First-principles data

NiSe4V2 (space group C2/m), (010) facet, film 6.7 angstroms in thickness
functional: r2SCAN
surface formation energy: 0.59 J m⁻²

CsNa2F3 (space group Immm), (010) surface, 6.9 Å film
functional: WC
electron affinity χ: 1.09 eV

Nb3Ta10 (space group P-1), neutral Nb monovacancy (V_Nb) (site 2 of 2), Ta-rich environment, 26 atoms per supercell
functional: r2SCAN+SOC
remark: doubtful: it includes the strain energy of another functional's geometry
formation energy E_f: 3.14 eV

O6RaSb2 (space group P-31m)
functional: LDA
effective mass of electrons: 0.37 m_e